- TiNb₃CN₃ (space group R3m), (11-20) face, 4.6 Å film: HSE03 (remark: doubtful: it includes the strain energy of another functional's geometry) surface energy 2.80 J m-2
- ordered Zr₀.₅Ti₀.₅AsTe (space group Imm2), (100) face, 7.2 Å film: PBEsol surface energy 1.22 J m-2
- HfZrAuAg (space group P4mm), (110) face, 9.8 Å film: r2SCAN+SOC surface energy 1.63 J m-2
- MnFe₂Ge (space group F-43m), (110) face, 4.0 Å film: PBEsol+SOC surface energy 2.02 J m-2
- HfPdSi (space group Pnma), (001) face, 3.8 Å film: PBEsol surface energy 2.43 J m-2
- ScGa₂N₃ (space group Cmc2₁), (110) face, 9.7 Å film: HSE06 surface energy 1.53 J m-2
- ordered Cd₀.₂₅Hg₀.₇₅Se₀.₅Te₀.₅ (space group R3m), (11-20) face, 4.5 Å film: BEEF-vdW (remark: doubtful: it includes the strain energy of another functional's geometry) surface energy 0.13 J m-2
- CsCuF₃ (space group I4/mcm), (100) face, 9.7 Å film: r2SCAN surface energy 0.29 J m-2
- Sc₂Pd₂Sn (space group R-3m), (0001) face, 9.8 Å film: rMS-RPBEl (remark: doubtful: it includes the strain energy of another functional's geometry) surface energy 1.26 J m-2
- FeCo₈ (space group I4/mmm), (100) face, 3.7 Å film: PBEsol surface energy 2.97 J m-2
- Y₅ScAl₄ (space group P4/mmm), (110) face, 7.5 Å film: PBEsol surface energy 1.26 J m-2
- Ti6CN2 (space group P42/mnm), (001) surface, 4.6 Å film: mBEEF (remark: doubtful: it includes the strain energy of another functional's geometry) surface energy 2.61 J m-2